Simulation summary

We ran DFT (PBEsol) on NaBrF4 in I-4 (remark: doubtful) and found that its lowest optical phonon at the zone centre (negative if imaginary) is 57.40 cm⁻¹.
When Mg4CsPAs2 in No. 123 ((100) in-plane biaxial strain of +1%) is calculated with vdW-DF3-opt1, the lowest optical phonon at the zone centre (negative if imaginary) is 43.49 cm⁻¹.